DFT results

the breaking of the Si-O bond in a cluster model of SiO2, Si(OSiH3)(OH)2-OH, on reaction with F⁻ in the aqueous phase (3 additional explicit water molecules, 1 M etchant, associative mechanism) was studied in ωB97M-V/SMD//B3LYP-D4 (remark: this method missed its lab check; the change with temperature is unreliable), where its activation free energy at 80 °C (largest rise from the reactants or any earlier minimum) equals 91.6 kJ/mol and its base-10 logarithm of the per-bond Eyring rate in s⁻¹ at 80 °C and an etchant concentration of 1 mol L⁻¹ equals -0.7.

Within ωB97M-V/SMD//B3LYP-D4, the aqueous cleavage of the Si-O bond of Si(CH2SiH3)(OH)2-OSiH3 (a cluster model of a low-k film or a silane's monolayer) by HF2⁻ (3 additional explicit water molecules, 1 M etchant, associative mechanism) (remark: this method missed its lab check; the change with temperature is unreliable; a lower path may exist) is found to have an activation free energy at 80 °C (largest rise from the reactants or any earlier minimum) of 89.6 kJ/mol and a base-10 logarithm of the per-bond Eyring rate in s⁻¹ at 80 °C and an etchant concentration of 1 mol L⁻¹ of -0.4.

the aqueous cleavage of the Sn-O bond of Sn(CH3)(OH)2-OSn(OH)2CH3 (a cluster model of a tin-oxo resist) by OH⁻ (extra explicit H2O: 3, etchant: 1 mol/L, reaction type: hydrolysis) was studied in ωB97M-V/SMD//B3LYP-D4 (remark: this method missed its lab check; the change with temperature is unreliable; rough, as its top isn't a saddle; the metal has fewer neighbors than in many solids, so may react far more easily than its film; the metal may hold too few waters; ωB97M-V's barriers on metals are below measured ones; forms with a further bridge, which can be much lower, were left out), where its activation free energy at 80 °C (largest rise from the reactants or any earlier minimum) equals 33.5 kJ/mol and its base-10 logarithm of the per-bond Eyring rate in s⁻¹ at 80 °C and an etchant concentration of 1 mol L⁻¹ equals 7.9.

NH2O⁻ attack on a Si(OSiH3)2F-OSiH3 cluster representing SiO2 with Si–O bond rupture in aqueous medium (3 additional explicit water molecules, 1 M etchant, associative mechanism) was studied in ωB97M-V/SMD//B3LYP-D4 (remark: this method missed its lab check; the change with temperature is unreliable), where its activation free energy at 80 °C (largest rise from the reactants or any earlier minimum) equals 61.5 kJ/mol and its base-10 logarithm of the per-bond Eyring rate in s⁻¹ at 80 °C and an etchant concentration of 1 mol L⁻¹ equals 3.8.

Within ωB97M-V/SMD//B3LYP-D4, the bond-cleaving attack of HF, accompanied by HCl, on the Si–N bond of the Si3N4 cluster model Si(NH2)2F-NHSiH3 in water (extra explicit H2O: 3, etchant: 1 mol/L, preassociated, mechanism: associative) (remark: this method missed its lab check; the change with temperature is unreliable; probably overstates the barrier, as another protonated group would leave first; ωB97M-V's Si-N barriers are far below those from measured etch rates) is found to have an activation free energy at 80 °C (largest rise from the reactants or any earlier minimum) of 31.4 kJ/mol and a common logarithm of the transition-state theory (TST) rate per bond per second with 1 molar pre-associated etchant at 80 °C of 8.2.

Within ωB97M-V/SMD//B3LYP-D4, water attack on the SiN_x model cluster Si(OH)3-NH2 in the aqueous phase with rupture of the Si–N bond (4 additional explicit water molecules, pure water, associative mechanism) (remark: this method missed its lab check; the change with temperature is unreliable; ωB97M-V's Si-N barriers are far below those from measured etch rates) is found to have an activation free energy at 80 °C (largest rise from the reactants or any earlier minimum) of 67.4 kJ/mol, a log10(k_Eyring/s⁻¹) per bond at 80 °C in pure water of 2.9, an activation free energy at 160 °C (largest rise from the reactants or any earlier minimum) of 84.7 kJ/mol and a log10(k_Eyring/s⁻¹) per bond at 160 °C in pure water of 2.7.

the aqueous oxidation of the Si-Si bond of Si(GeH3)(SiH3)(OH)-SiH3 (a cluster model of SiGe) by peracetic acid (microsolvated by 3 additional H2O, c(etchant) = 1 mol/L, oxidation in multiple steps) was studied in ωB97M-V/SMD//B3LYP-D4 (remark: this method missed its lab check; the change with temperature is unreliable), where its activation free energy at 80 °C (largest rise from the reactants or any earlier minimum) equals 102.3 kJ/mol and its base-10 logarithm of the per-bond Eyring rate in s⁻¹ at 80 °C and an etchant concentration of 1 mol L⁻¹ equals -2.3.

Within ωB97M-V/SMD//B3LYP-D4, the cleavage of the Si–O bond in Si(OH)3-OH by aqueous HCl (extra explicit H2O: 3, etchant: 1 mol/L, preassociated, mechanism: associative) (remark: this method missed its lab check; the change with temperature is unreliable) is found to have an activation free energy at 80 °C (largest rise from the reactants or any earlier minimum) of 80.7 kJ/mol and a common logarithm of the transition-state theory (TST) rate per bond per second with 1 molar pre-associated etchant at 80 °C of 0.9.

OH⁻ attack on a Hf(OH)3-OHf(OH)3 cluster representing HfO2 with Hf–O bond rupture in aqueous medium (extra explicit H2O: 4, etchant: 1 mol/L, reaction type: hydrolysis) was studied in ωB97M-V/SMD//B3LYP-D4 (remark: this method missed its lab check; the change with temperature is unreliable; the metal has fewer neighbors than in many solids, so may react far more easily than its film; the metal may hold too few waters; ωB97M-V's barriers on metals are below measured ones; forms with a further bridge, which can be much lower, were left out), where its activation free energy at 80 °C (largest rise from the reactants or any earlier minimum) equals 56.6 kJ/mol and its base-10 logarithm of the per-bond Eyring rate in s⁻¹ at 80 °C and an etchant concentration of 1 mol L⁻¹ equals 4.5.

Si–Si hydrolysis of Si(SiH3)2(OH)-SiH3 (silicon cluster model, aqueous, H3PO4-assisted) (1 M etchant, +3 explicit H2O, direct reaction, no adduct formed) was studied in ωB97M-V/SMD//B3LYP-D4 (remark: this method missed its lab check; the change with temperature is unreliable), where its activation free energy at 80 °C (largest rise from the reactants or any earlier minimum) equals 136.3 kJ/mol, its base-10 logarithm of the per-bond Eyring rate in s⁻¹ at 80 °C and an etchant concentration of 1 mol L⁻¹ equals -7.3, its activation free energy at 160 °C (largest rise from the reactants or any earlier minimum) equals 153.4 kJ/mol and its base-10 logarithm of the per-bond Eyring rate in s⁻¹ at 160 °C and an etchant concentration of 1 mol L⁻¹ equals -5.5.

the aqueous cleavage of the Si-N bond of Si(NH2)2(OH)-NHSiH3 (a cluster model of silicon nitride) by H2O2 (keeping its O-O bond) (3 additional explicit water molecules, 1 M etchant, associative mechanism) was studied in ωB97M-V/SMD//B3LYP-D4 (remark: this method missed its lab check; the change with temperature is unreliable; ωB97M-V's Si-N barriers are far below those from measured etch rates), where its activation free energy at 80 °C (largest rise from the reactants or any earlier minimum) equals 74.0 kJ/mol and its base-10 logarithm of the per-bond Eyring rate in s⁻¹ at 80 °C and an etchant concentration of 1 mol L⁻¹ equals 1.9.

Within ωB97M-V/SMD//B3LYP-D4, the aqueous cleavage of the Ge-Ge bond of GeH2(GeH3)-GeH3 (a cluster model of germanium) by water (helped by ethylenediamine) (3 further explicit waters, etchant at 1 mol/L, direct path with no adduct) (remark: this method missed its lab check; the change with temperature is unreliable; ωB97M-V's barriers for Ge and SiGe are far above those from measured etch rates) is found to have an activation free energy at 80 °C (largest rise from the reactants or any earlier minimum) of 139.0 kJ/mol and a base-10 logarithm of the per-bond Eyring rate in s⁻¹ at 80 °C and an etchant concentration of 1 mol L⁻¹ of -7.7.

the aqueous oxidation of the Si-H bond of SiH2F-H by HO2⁻ (3 further explicit waters, etchant at 1 mol/L, multistep oxidation) was studied in ωB97M-V/SMD//B3LYP-D4 (remark: this method missed its lab check; the change with temperature is unreliable; probably too high, as this functional overestimates saddles with a long O-O bond), where its activation free energy at 80 °C (largest rise from the reactants or any earlier minimum) equals 73.3 kJ/mol and its base-10 logarithm of the per-bond Eyring rate in s⁻¹ at 80 °C and an etchant concentration of 1 mol L⁻¹ equals 2.0.

Within ωB97M-V/SMD//B3LYP-D4, Si-Si oxidation by HO2⁻(aq) at SiHF-Si (edge of H-passivated Si10 cage, Si(100) cluster model) (microsolvated by 3 additional H2O, c(etchant) = 1 mol/L, oxidation in multiple steps) (remark: this method missed its lab check; the change with temperature is unreliable) is found to have an activation free energy at 80 °C (largest rise from the reactants or any earlier minimum) of 31.6 kJ/mol and a base-10 logarithm of the per-bond Eyring rate in s⁻¹ at 80 °C and an etchant concentration of 1 mol L⁻¹ of 8.2.

Within ωB97M-V/SMD//B3LYP-D4, the aqueous oxidation of the Si-H bond of Si(NH2)3-H (a cluster model of hydrogen-rich nitride or polysilazane) by H2O2 (3 further explicit waters, etchant at 1 mol/L, multistep oxidation) (remark: this method missed its lab check; the change with temperature is unreliable; probably overstates the barrier, as another protonated group would leave first) is found to have an activation free energy at 80 °C (largest rise from the reactants or any earlier minimum) of 67.3 kJ/mol and a base-10 logarithm of the per-bond Eyring rate in s⁻¹ at 80 °C and an etchant concentration of 1 mol L⁻¹ of 2.9.

Within ωB97M-V/SMD//B3LYP-D4, water attack on the SiN_x model cluster Si(NH2)3-NH2 in the aqueous phase with rupture of the Si–N bond (3 additional explicit water molecules, pure water, associative mechanism) (remark: this method missed its lab check; the change with temperature is unreliable; ωB97M-V's Si-N barriers are far below those from measured etch rates) is found to have an activation free energy at 80 °C (largest rise from the reactants or any earlier minimum) of 83.5 kJ/mol, a log10(k_Eyring/s⁻¹) per bond at 80 °C in pure water of 0.5, an activation free energy at 160 °C (largest rise from the reactants or any earlier minimum) of 96.4 kJ/mol and a log10(k_Eyring/s⁻¹) per bond at 160 °C in pure water of 1.3.

Within ωB97M-V/SMD//B3LYP-D4, the reaction of the SiO2 model cluster Si(OH)2F-OSiH3 with two molecules of HF in water that breaks the Si–O bond (extra explicit H2O: 3, etchant: 1 mol/L, preassociated, mechanism: associative) (remark: this method missed its lab check; the change with temperature is unreliable) is found to have an activation free energy at 80 °C (largest rise from the reactants or any earlier minimum) of 58.4 kJ/mol and a common logarithm of the transition-state theory (TST) rate per bond per second with 1 molar pre-associated etchant at 80 °C of 4.2.

Within ωB97M-V/SMD//B3LYP-D4, Si–N bond cleavage in the silicon nitride cluster model Si(NHSiH3)2F-NHSiH3 by F⁻ with NH4⁺ in aqueous solution (extra explicit H2O: 3, etchant: 1 mol/L, preassociated, mechanism: associative) (remark: this method missed its lab check; the change with temperature is unreliable; ωB97M-V's Si-N barriers are far below those from measured etch rates) is found to have an activation free energy at 80 °C (largest rise from the reactants or any earlier minimum) of 53.9 kJ/mol and a common logarithm of the transition-state theory (TST) rate per bond per second with 1 molar pre-associated etchant at 80 °C of 4.9.

Within ωB97M-V/SMD//B3LYP-D4, the ethylenediamine-assisted reaction Si(OSiH3)(OH)2-OSiH3 + H2O (aq, Si-O cleavage, SiO2 cluster model) (3 additional explicit water molecules, 1 M etchant, associative mechanism) (remark: this method missed its lab check; the change with temperature is unreliable) is found to have an activation free energy at 80 °C (largest rise from the reactants or any earlier minimum) of 64.8 kJ/mol and a base-10 logarithm of the per-bond Eyring rate in s⁻¹ at 80 °C and an etchant concentration of 1 mol L⁻¹ of 3.3.

Within ωB97M-V/SMD//B3LYP-D4, hydrolytic Si–O cleavage facilitated by aqueous H2PO4⁻ in a SiF3-OSiH3 cluster representing SiO2 (3 additional explicit water molecules, 1 M etchant, associative mechanism) (remark: this method missed its lab check; the change with temperature is unreliable) is found to have a Δ‡G at 80 °C (greatest increase from the reactants or any preceding local minimum, counting those off the path) of 50.9 kJ/mol, a base-10 logarithm of the per-bond Eyring rate in s⁻¹ at 80 °C and an etchant concentration of 1 mol L⁻¹ of 5.3, a Δ‡G at 160 °C (greatest increase from the reactants or any preceding local minimum, counting those off the path) of 58.1 kJ/mol and a base-10 logarithm of the per-bond Eyring rate in s⁻¹ at 160 °C and an etchant concentration of 1 mol L⁻¹ of 6.0.

Within ωB97M-V/SMD//B3LYP-D4, the wet chemical oxidation of the Al-Sb bond in AlSb (cluster model Al(OH)2(H2O)-SbH2) by aqueous Br2 (etchant conc. 1 M, single-step oxidation, 3 added explicit H₂O) (remark: this method missed its lab check; the change with temperature is unreliable; the metal has fewer neighbors than in many solids, so may react far more easily than its film; the metal may hold too few waters; ωB97M-V's barriers on metals are below measured ones) is found to have an activation free energy at 80 °C (largest rise from the reactants or any earlier minimum) of 41.4 kJ/mol and a base-10 logarithm of the per-bond Eyring rate in s⁻¹ at 80 °C and an etchant concentration of 1 mol L⁻¹ of 6.7.

aqueous-phase Si–N bond cleavage by H2O, assisted by H3PO4, at the Si(NH2)2-NH linkage of the ring Si(NH2)2NH(SiH2NH)2 (cluster model of silicon nitride) (3 additional explicit water molecules, 1 M etchant, associative mechanism) was studied in ωB97M-V/SMD//B3LYP-D4 (remark: this method missed its lab check; the change with temperature is unreliable; another path, with a much lower barrier, may be taken instead; ωB97M-V's Si-N barriers are far below those from measured etch rates), where its activation free energy at 80 °C (largest rise from the reactants or any earlier minimum) equals 44.5 kJ/mol, its base-10 logarithm of the per-bond Eyring rate in s⁻¹ at 80 °C and an etchant concentration of 1 mol L⁻¹ equals 6.3, its activation free energy at 160 °C (largest rise from the reactants or any earlier minimum) equals 55.6 kJ/mol and its base-10 logarithm of the per-bond Eyring rate in s⁻¹ at 160 °C and an etchant concentration of 1 mol L⁻¹ equals 6.2.

Within ωB97M-V/SMD//B3LYP-D4, the aqueous cleavage of the Hf-N bond of Hf(OH)3-NH2 (a cluster model of the oxidised surface of a nitride of Hf) by H2O2 (keeping its O-O bond) (3 further explicit waters, etchant at 1 mol/L, a path on which the metal first binds the new group) (remark: this method missed its lab check; the change with temperature is unreliable; the metal has fewer neighbors than in many solids, so may react far more easily than its film; the metal may hold too few waters; ωB97M-V's barriers on metals are below measured ones) is found to have an activation free energy at 80 °C (largest rise from the reactants or any earlier minimum) of 51.7 kJ/mol and a base-10 logarithm of the per-bond Eyring rate in s⁻¹ at 80 °C and an etchant concentration of 1 mol L⁻¹ of 5.2.

aqueous-phase Si–N bond breaking by HF in silicon nitride modeled by the Si(NHSiH3)(NH2)2-NHSiH3 cluster (3 additional explicit water molecules, 1 M etchant, associative mechanism) was studied in ωB97M-V/SMD//B3LYP-D4 (remark: this method missed its lab check; the change with temperature is unreliable; probably overstates the barrier, as another protonated group would leave first; ωB97M-V's Si-N barriers are far below those from measured etch rates), where its activation free energy at 80 °C (largest rise from the reactants or any earlier minimum) equals 68.2 kJ/mol and its base-10 logarithm of the per-bond Eyring rate in s⁻¹ at 80 °C and an etchant concentration of 1 mol L⁻¹ equals 2.8.

Within ωB97M-V/SMD//B3LYP-D4, the aqueous cleavage of the Si-C bond of Si(OH)3-CH2Cl (a cluster model of a low-k film, as made or after a plasma) by HF (3 additional explicit water molecules, 1 M etchant, associative mechanism) (remark: this method missed its lab check; the change with temperature is unreliable) is found to have an activation free energy at 80 °C (largest rise from the reactants or any earlier minimum) of 157.3 kJ/mol and a base-10 logarithm of the per-bond Eyring rate in s⁻¹ at 80 °C and an etchant concentration of 1 mol L⁻¹ of -10.4.

Within ωB97M-V/SMD//B3LYP-D4, the reaction of H3O⁺(aq) with the SiO2 model cluster Si(OH)3-OSi(OH)3 that hydrolyzes the Si–O bond (4 additional explicit water molecules, 1 M etchant, associative mechanism) (remark: this method missed its lab check; the change with temperature is unreliable; probably too high, as the hydronium must stay beside the bond) is found to have an activation free energy at 80 °C (largest rise from the reactants or any earlier minimum) of 93.1 kJ/mol, a base-10 logarithm of the per-bond Eyring rate in s⁻¹ at 80 °C and an etchant concentration of 1 mol L⁻¹ of -0.9, an activation free energy at 160 °C (largest rise from the reactants or any earlier minimum) of 110.8 kJ/mol and a base-10 logarithm of the per-bond Eyring rate in s⁻¹ at 160 °C and an etchant concentration of 1 mol L⁻¹ of -0.4.

Within ωB97M-V/SMD//B3LYP-D4, HF-mediated Sc–O bond scission in the Sc2O3 model cluster Sc(OH)2(H2O)-OSc(OH)2(H2O) in water (with 3 extra explicit water molecules and 1 M etchant, route where the new group first attaches to the metal) (remark: this method missed its lab check; the change with temperature is unreliable; the metal has fewer neighbors than in many solids, so may react far more easily than its film; the metal may hold too few waters; ωB97M-V's barriers on metals are below measured ones; forms with a further bridge, which can be much lower, were left out) is found to have an activation free energy at 80 °C (largest rise from the reactants or any earlier minimum) of 55.5 kJ/mol and a base-10 logarithm of the per-bond Eyring rate in s⁻¹ at 80 °C and an etchant concentration of 1 mol L⁻¹ of 4.7.

OH⁻ attack on Ge(OH)3-Cl in water leading to Ge–Cl cleavage (3 additional explicit water molecules, 1 M etchant, associative mechanism) was studied in ωB97M-V/SMD//B3LYP-D4 (remark: this method missed its lab check; the change with temperature is unreliable), where its activation free energy at 80 °C (largest rise from the reactants or any earlier minimum) equals 36.6 kJ/mol and its base-10 logarithm of the per-bond Eyring rate in s⁻¹ at 80 °C and an etchant concentration of 1 mol L⁻¹ equals 7.5.

the aqueous cleavage of the Ga-O bond of Ga(OH)2(H2O)-OSn(OH)3 (a cluster model of an oxide of In, Ga, Zn or Sn, such as IGZO or ITO) by acid hydrolysis with H3O⁺ (extra explicit H2O: 3, etchant: 1 mol/L, reaction type: hydrolysis) was studied in ωB97M-V/SMD//B3LYP-D4 (remark: this method missed its lab check; the change with temperature is unreliable; the metal has fewer neighbors than in many solids, so may react far more easily than its film; the metal may hold too few waters; ωB97M-V's barriers on metals are below measured ones; forms with a further bridge, which can be much lower, were left out), where its activation free energy at 80 °C (largest rise from the reactants or any earlier minimum) equals 55.7 kJ/mol, its base-10 logarithm of the per-bond Eyring rate in s⁻¹ at 80 °C and an etchant concentration of 1 mol L⁻¹ equals 4.6, its activation free energy at 160 °C (largest rise from the reactants or any earlier minimum) equals 58.8 kJ/mol and its base-10 logarithm of the per-bond Eyring rate in s⁻¹ at 160 °C and an etchant concentration of 1 mol L⁻¹ equals 5.9.

Within ωB97M-V/SMD//B3LYP-D4, the aqueous cleavage of the Ge-F bond of Ge(OH)3-F by water (3 further explicit waters, in pure water, associative path) (remark: this method missed its lab check; the change with temperature is unreliable) is found to have an activation free energy at 80 °C (largest rise from the reactants or any earlier minimum) of 49.9 kJ/mol, a log10(k_Eyring/s⁻¹) per bond at 80 °C in pure water of 5.5, an activation free energy at 160 °C (largest rise from the reactants or any earlier minimum) of 64.0 kJ/mol and a log10(k_Eyring/s⁻¹) per bond at 160 °C in pure water of 5.2.

Within ωB97M-V/SMD//B3LYP-D4, HF2⁻ attack on a SiH3-GeH3 cluster representing SiGe with Si–Ge bond rupture in aqueous medium (3 additional explicit water molecules, 1 M etchant, associative mechanism) (remark: this method missed its lab check; the change with temperature is unreliable; ωB97M-V's barriers for Ge and SiGe are far above those from measured etch rates) is found to have an activation free energy at 80 °C (largest rise from the reactants or any earlier minimum) of 86.9 kJ/mol and a base-10 logarithm of the per-bond Eyring rate in s⁻¹ at 80 °C and an etchant concentration of 1 mol L⁻¹ of 0.0.

Within ωB97M-V/SMD//B3LYP-D4, the aqueous cleavage of the Si-O bond of SiH(OSiH3)2-OSiH3 (a cluster model of hydrogen silsesquioxane) by acid hydrolysis with H3O⁺ (3 additional explicit water molecules, 1 M etchant, associative mechanism) (remark: this method missed its lab check; the change with temperature is unreliable; probably too high, as the hydronium must stay beside the bond) is found to have an activation free energy at 80 °C (largest rise from the reactants or any earlier minimum) of 101.7 kJ/mol, a base-10 logarithm of the per-bond Eyring rate in s⁻¹ at 80 °C and an etchant concentration of 1 mol L⁻¹ of -2.2, an activation free energy at 160 °C (largest rise from the reactants or any earlier minimum) of 118.6 kJ/mol and a base-10 logarithm of the per-bond Eyring rate in s⁻¹ at 160 °C and an etchant concentration of 1 mol L⁻¹ of -1.3.